Relaxed structures from a DFT study of In on Ga's site next to Li on Ga's site in Ga2O3 (C2/m); on the Ga site with 4 O at a mean 1.84 Å and the Ga site with 6 O at a mean 2.00 Å

They can include metastable forms, forms that only their symmetry keeps from distorting, and reference structures, such as a clean host or a free molecule. Many lattices were held, and may come from another functional. Learned potentials proposed many of the starting structures, and made any amorphous part.

A supercell with the defect (66 Ga, 1 In, 1 Li and 102 O atoms, charge -1, net moment 1 μB), relaxed in HSE06:
170
Lattice="-3.3507 -4.5598 -11.2842 -1.3888 -12.1593 5.641 -10.8679 6.0797 -5.6454" pbc="T T T"
Ga -13.493 1.52 -15.27
O -13.07 -4.559 -13.508
O -13.084 -1.524 -13.497
O -13.056 1.526 -13.49
Ga -10.176 -3.05 -12.952
Ga -10.18 -0.017 -12.967
O -9.181 -4.563 -12.67
O -9.191 -1.532 -12.65
Ga -13.389 -6.084 -12.341
Ga -13.398 -3.045 -12.339
Ga -13.393 0.004 -12.339
O -11.522 -6.052 -11.673
O -5.371 -4.548 -11.65
O -11.52 -3.029 -11.661
O -11.512 -0.006 -11.657
O -13.554 -7.591 -10.94
O -7.431 -6.065 -10.933
O -13.574 -4.543 -10.939
O -7.431 -3.044 -10.922
O -13.573 -1.511 -10.925
Ga -11.686 -4.554 -10.256
Ga -11.652 -10.643 -10.23
Ga -11.641 -7.603 -10.221
Ga -5.552 -6.084 -10.238
Ga -5.525 -3.046 -10.243
Ga -11.683 -1.519 -10.247
Ga -11.688 1.52 -10.24
Li -8.83 -9.119 -9.897
O -9.827 -7.575 -9.859
O -3.633 -6.071 -9.906
O -9.787 -4.541 -9.942
O -9.772 -1.526 -9.917
O -9.775 1.507 -9.92
Ga -8.826 -6.107 -9.687
Ga -8.78 -3.049 -9.631
Ga -8.794 -0.011 -9.61
O -12.085 -12.185 -9.076
O -12.145 -9.133 -9.105
O -5.901 -7.598 -9.057
O -12.118 -6.042 -9.106
O -5.864 -4.551 -9.088
O -12.038 -3.031 -9.087
O -5.876 -1.528 -9.077
O -12.013 -0.001 -9.089
O -11.994 3.047 -9.086
O -8.346 -9.355 -7.966
O -8.275 -5.938 -7.933
O -8.319 -3.005 -7.858
O -8.339 -12.219 -7.834
O -8.32 0.009 -7.846
Ga -11.651 -9.156 -7.36
Ga -5.415 -10.655 -7.306
Ga -5.373 -7.597 -7.304
Ga -11.648 -6.048 -7.347
Ga -5.442 -4.556 -7.311
Ga -11.576 -3.035 -7.313
Ga -5.438 -1.52 -7.3
Ga -11.569 -0.004 -7.311
Ga -11.556 3.045 -7.307
O -10.742 -7.607 -7.062
O -4.436 -12.171 -7.01
O -10.596 -10.637 -7.022
O -4.432 -9.135 -7.01
O -4.433 -6.061 -7.016
O -10.595 -4.565 -7.034
O -4.45 -3.038 -7.016
O -10.573 -1.524 -7.03
O -10.577 1.516 -7.03
O -10.559 4.562 -7.033
In -8.704 -7.595 -6.75
Ga -8.661 -13.73 -6.696
Ga -8.667 -4.513 -6.707
Ga -2.548 -3.038 -6.683
Ga -8.669 -1.504 -6.687
Ga -8.672 1.525 -6.68
Ga -8.695 -10.766 -6.629
O -6.761 -13.685 -6.001
O -6.771 -10.649 -6.021
O -12.925 -9.134 -6.001
O -6.698 -7.635 -5.992
O -12.928 -6.064 -5.997
O -6.77 -4.547 -6.006
O -6.779 -1.511 -6.007
O -6.779 1.513 -6.005
O -8.826 -12.194 -5.254
O -8.825 -9.219 -5.253
O -2.702 -4.561 -5.29
O -8.832 -3.026 -5.289
O -2.704 -1.517 -5.271
O -8.841 0.003 -5.281
O -8.841 3.021 -5.285
O -8.818 -5.995 -5.245
Ga -6.912 -12.179 -4.586
Ga -6.917 -9.134 -4.59
Ga -13.061 -7.598 -4.606
Ga -6.934 -6.062 -4.573
Ga -6.938 -3.036 -4.592
Ga -6.942 0.002 -4.596
Ga -6.939 3.043 -4.596
O -4.999 -15.194 -4.27
O -5.004 -12.163 -4.266
O -5.013 -9.124 -4.256
O -11.131 -7.599 -4.302
O -5.029 -6.081 -4.286
O -11.165 -4.552 -4.279
O -5.029 -3.03 -4.29
O -11.165 -1.522 -4.275
O -5.03 0.004 -4.269
O -11.189 1.525 -4.278
Ga -3.999 -13.68 -3.977
Ga -4.017 -10.64 -3.968
Ga -10.18 -9.136 -3.973
Ga -4.035 -7.594 -3.968
Ga -10.177 -6.063 -3.972
Ga -4.047 -4.555 -4.001
Ga -10.174 -3.035 -3.989
Ga -4.042 -1.516 -3.97
Ga -10.197 0.009 -3.993
Ga -10.184 3.035 -3.992
O -7.255 -10.656 -3.438
O -7.288 -7.605 -3.447
O -7.262 -4.545 -3.424
O -7.282 -1.517 -3.443
O -7.287 1.515 -3.439
O -3.533 -4.56 -2.265
O -3.585 -13.67 -2.191
O -3.591 -10.629 -2.188
O -9.716 -9.126 -2.209
O -3.588 -7.585 -2.195
O -9.705 -6.079 -2.212
O -9.708 -3.041 -2.222
O -3.571 -1.538 -2.206
O -3.576 1.489 -2.207
Ga -6.826 -10.638 -1.657
Ga -6.829 -7.594 -1.663
Ga -6.821 -1.524 -1.667
Ga -6.812 -4.553 -1.636
O -5.844 -12.159 -1.367
O -5.845 -9.117 -1.376
O -5.832 -6.082 -1.407
O -11.951 -4.563 -1.379
O -5.825 -3.032 -1.387
Ga -3.942 -12.15 -1.031
Ga -3.937 -9.095 -1.03
Ga -10.046 -7.597 -1.048
Ga -3.919 -6.039 -1.028
Ga -10.034 -4.557 -1.045
Ga -3.906 -3.081 -1.038
Ga -3.917 -0.032 -1.044
O -2.041 -9.126 -0.363
O -8.179 -7.632 -0.384
O -2.008 -6.124 -0.362
O -8.174 -4.555 -0.379
O -1.998 -2.992 -0.358
O -4.013 -4.554 0.245
O -10.21 -6.097 0.344
O -4.103 -10.634 0.373
O -4.098 -7.606 0.377
Ga -2.211 -10.633 1.048
Ga -2.216 -7.595 1.042
Ga -2.266 -4.559 1.041
O -6.426 -9.107 1.383
O -6.486 -6.089 1.373
Ga -5.444 -10.621 1.665
Ga -5.47 -7.526 1.665
O -2.524 -12.163 2.205
O -2.537 -9.121 2.21
O -2.539 -6.083 2.217
Ga -2.073 -12.16 3.981
Ga -2.073 -9.127 3.979
